{"compound": "AgAlO2", "space_group": "P63/mmc", "system": "Li substituting for Al, 1 in 8", "method": "HLE16", "M_tot per cell [μ_B]": 2.001, "maximum site-projected spin moment [μ_B]": 0.283}
{"compound": "CaMg5As4(11-20)", "space_group": "P-3m1", "system": "4.3 Å slab", "method": "SG4", "ionization energy [eV]": 4.42}
{"compound": "Cr3Si-type Nb3Pt", "system": "Be_Pt center, 1 in every 8 substituted", "method": "r²SCAN", "near-Fermi-level density of states (DOS, window half-width ≈ 0.4 eV) [states/eV per atom]": 0.924}
{"compound": "La6AsP2Te3", "space_group": "P-1", "system": "P_i⁰ center, calculated in a cell of 36 atoms", "method": "r²SCAN", "near-Fermi-level density of states (DOS, window half-width ≈ 0.4 eV) [states/eV per atom]": 0.404}